Simulation summary

According to rev-vdW-DF2, *MoO2Br2 → *MoO2Br + *Br on C2H5*-precovered Mo(110), 3.6 C2H5* nm⁻² (1.12 nm² cell) (remark: this method missed its lab check on clean surfaces' barriers; the barrier may be too high, as the path starts above the reactants' lowest state; the saddle has no imaginary mode on a rigid slab; the layer rearranges into a higher form than its reference, and a lower one may exist) has a saddle-point energy with respect to the gaseous reactant of -3.70 eV and a ΔΔE_TS (covered − clean, each vs. gas phase) of 1.48 eV.
According to optB88-vdW//rev-vdW-DF2, the reaction HCOOH* → HCO* + OH* on Ru(0001) precovered with 1.3 (EtCp) per nm² (1.59 nm² cell) (remark: the same calculation in rev-vdW-DF2 missed its lab check on clean surfaces' barriers; any barrier to entering the layer is left out) has a saddle-point energy with respect to the gaseous reactant of -0.62 eV.
According to rev-vdW-DF2, HCOOH* dissociation to COOH* + H* on Cl/Rh(111) with 6.0 Cl atoms/nm² (1.01 nm² cell) (remark: this method missed its lab check on clean surfaces' barriers; any barrier to entering the layer is left out) has a saddle-point energy with respect to the gaseous reactant of -0.17 eV.